Ir3MoHf4 in I4/mmm, #139 by MVS → density of electronic states g(E) within roughly 0.2 eV on either side of the Fermi level 0.345 states/eV per atom
Ti2CN in C2/m, #12 by PBEsol → density of electronic states g(E) within roughly 0.2 eV on either side of the Fermi level 0.316 states/eV per atom
PdMn3Ti4 in P4/mmm, #123 by LDA → density of electronic states g(E) within roughly 0.2 eV on either side of the Fermi level 0.762 states/eV per atom, spin polarization near EF -19.86 %, maximum atom-resolved spin moment 0.304 Bohr magnetons
Ce2NOCl in P3m1, #156 by PBEsol → density of electronic states g(E) within roughly 0.2 eV on either side of the Fermi level 2.116 states/eV per atom, spin polarization near EF 92.14 %, Hill shear modulus 40.33 GPa, VRH Young's modulus 102.4 GPa, C11 155.7 GPa, C12 80.95 GPa
Ru5W2 in R-3m, #166 by HSE06 → density of electronic states g(E) within roughly 0.2 eV on either side of the Fermi level 0.850 states/eV per atom
In4AgAl3 in P4/mmm by LDA (VWN) → density of electronic states g(E) within roughly 0.2 eV on either side of the Fermi level 0.414 states/eV per atom
Cu4CoNb in F-43m, #216 by r2SCAN (remark: doubtful: the average over energy may be far from the value at the Fermi level itself, and can even change the other way) → density of electronic states g(E) within roughly 0.2 eV on either side of the Fermi level 0.375 states/eV per atom
BiTiZr2 in Cmcm, #63, -1.5% uniaxial strain along [001] by WC → density of electronic states g(E) within roughly 0.2 eV on either side of the Fermi level 1.089 states/eV per atom